DFT results

Crystal	Case	Theory	Remark	Result
dissociation of CNH₂* into CNH* and H* on N-terminated ε-TaN(10-11)	-	rev-vdW-DF2	not checked against measurements	energy of reaction with all species adsorbed separately -0.82 eV
decomposition BN* → B* + N* on the Si-terminated RhSi(011) slab (MnP prototype, axes b < a < c)	-	r2SCAN+rVV10//rev-vdW-DF2	not checked against measurements	energy of reaction with all species adsorbed separately 2.10 eV
amorphous SiO2 with 4.1 OH per nm²	reaction O-H* + O-Ru(EtCp)* → (O)2Ru* + EtCpH (later ligand exchange; following O-H* + Ru(EtCp)(dmpd) → O-Ru(EtCp)* + Hdmpd; the grafted Ru is bonded to one O and one OH of the surface; dmpd = 2,4-dimethylpentadienyl), 1.45 nm² cell	HSE06-D3(BJ)//r2SCAN+rVV10	not checked against measurements; one patch of a glass that a learned potential made	reaction energy including product desorption, at the best site found 3.96 eV
dissociation of adsorbed MoF₅ into MoF₄* and F* on Si-terminated Mo₅Si₃(110)	-	RPBE//rev-vdW-DF2	this method puts whole depositions too far uphill	energy of reaction with all species adsorbed separately -0.35 eV
surface reaction CHCOH_ads → COH_ads + CH_ads over Ni(111)	-	rev-vdW-DF2	not checked against measurements	energy of reaction with all species adsorbed separately -0.01 eV
model native oxide of Cu: Cu₂O(100), bridging OH coverage 5.6 per nm²	reaction C2H3O2* + H2O → AcOH + OH* at a full inhibitor layer of acetic acid (bound by AcOH + OH* → C2H3O2* + H2O; 5.6 per nm²), 1.43 nm² supercell	optB88-vdW//r2SCAN+rVV10	r2SCAN+rVV10 missed its lab check on layers' densities and losses; the reference surface relaxed to a lower form	ΔE_r for forming the adsorbed products from the non-interacting reactants -0.54 eV; E(separated products) − E(separated reactants) 0.30 eV; ΔE_des (gaseous product) 0.85 eV
IrF dissociation step (IrF(a) → Ir(a) + F(a)) on Ir(211) with an existing oxygen adlayer of 11.0 atoms/nm²	surface cell area 1.09 nm²	r2SCAN+rVV10//rev-vdW-DF2	this method puts whole depositions too far uphill; the layer rearranges into a higher form than its reference, and a lower one may exist; an adsorbed state may be short-lived; the search may have missed a lower arrangement of the layer	energy of reaction with all species adsorbed separately 0.15 eV
reaction Mo(PhEt)2* + O* → Mo(PhEt)* + cyclo[C(CH2CH3)(O)CHCHCHCHCH]* on Mo(110)	PhEt: ethylbenzene	RPBE//rev-vdW-DF2	this method puts whole depositions too far uphill	energy of reaction with all species adsorbed separately -0.71 eV
loss of one F atom from adsorbed BF₂ to the Ru(0001) surface, leaving BF* and F*	-	RPBE//rev-vdW-DF2	not checked against measurements	energy of reaction with all species adsorbed separately 0.24 eV
the reaction CH3CNHCH3* → CH3CNHCH2* + H* on Ni/Si-terminated NiSi(111)	-	rev-vdW-DF2	not checked against measurements	energy of reaction with all species adsorbed separately 0.07 eV
hydrogen-passivated (2×1) reconstruction of the silicon (001) surface, outside the reaction site	reaction Si2H5* + H* → SiH2* + SiH4(g) (elimination from an adsorbed fragment; the group's SiH3 leaves with the other site's H) at neighbouring atoms of two dimers in one row (Ge-Si2H5 and Ge-H), 2.36 nm² surface cell	HSE06-D3(BJ)//r2SCAN+rVV10 with a CCSD(T) cluster correction	not checked against measurements	ΔE to the non-interacting products (reaction energy) 1.08 eV; E_rxn, adsorbed final state, no desorption 0.79 eV; desorption energy of the volatile product 0.29 eV
amorphous Al2O3 with 7.2 OH per nm², carrying the product of O-H* + Ru(tmm)(CO)3 → O-Ru(CO)3(tmm·H)*	reaction Ru(CO)3(tmm·H)* + H2 → Ru(CO)2(tmm·H)(H2)* + CO, 1.11 nm² cell	HSE06-D3(BJ)//r2SCAN+rVV10	not checked against measurements; one patch of a glass that a learned potential made; the precursor's own reaction is doubtful; the slab has a lower form	ΔE_r for forming the adsorbed products from the non-interacting reactants 0.77 eV; E(separated products) − E(separated reactants) 1.01 eV; ΔE_des (gaseous product) 0.23 eV
W(110) with 3.5 Cl per nm² on its terrace	etch step *WCl3 + *Cl → WCl4(g) (the W is an adatom, and takes Cl from the terrace), 1.13 nm² cell	rev-vdW-DF2//r2SCAN+rVV10	not checked against measurements; a structure isn't fully relaxed	energy of reaction to the adsorbed products, desorption energy not included 0.44 eV
scission of chemisorbed COOH into adsorbed CO and adsorbed OH on CsCl-type RuSi(110) with Ru/Si termination	-	optB88-vdW//rev-vdW-DF2	not checked against measurements	energy of reaction with all species adsorbed separately -1.04 eV
reaction Si2* → 2 Si* on Si-terminated C54-TiSi2(111)	-	RPBE//rev-vdW-DF2	not checked against measurements; the surface itself rearranges	energy of reaction with all species adsorbed separately 0.35 eV
organosilicate glass (SiCOH) with 25% of the bridging O atoms replaced by CH₂ (Si₃₂C₁₆O₄₈H₃₂ supercell)	reaction Si-C + H2 → Si-H + H-C of one molecule with one Si-C bond, for one representative 1.87 Å Si–C bond, attacked Si coordinated by 1 O and 3 C, leaving C by 2 H and 2 Si, at 109°, 110° and 116° to the breaking bond	r2SCAN on r2SCAN+rVV10 geometries	the same calculation in r2SCAN+rVV10 missed its lab check on reaction energies; the glass is a bond-switching model	ΔE_rxn (vs. free molecule + empty glass, negative = favourable) 0.45 eV